Simulation summary

| formula | system | theory | remark | lowest Ga–O(P) Wiberg bond order | max Ga–O(phosphoryl, ligand) WBI | smallest Ga–O(water) Wiberg bond index (WBI) | max Wiberg BO for Ga–aqua bonds |
|---|---|---|---|---|---|---|---|
| aqueous [Ga(H2PO4)3(H2O)3] | octahedral, singlet, ligand bound by 3 phosphoryl O, protonated at phosphoryl O ×6; ligand, in any protonation state: phosphate | ωB97M-V/SMD//B3LYP-D4 with no outer waters | a structure keeps a stray imaginary mode | 0.47 | 0.49 | 0.34 | 0.38 |